| crystal | symmetry | functional | modulus of rigidity [GPa] | Young's modulus (Y) [GPa] |
|---|---|---|---|---|
| In5CuNi35Ta5Te4 | Amm2, orthorhombic | r2SCAN | 72 | 188 |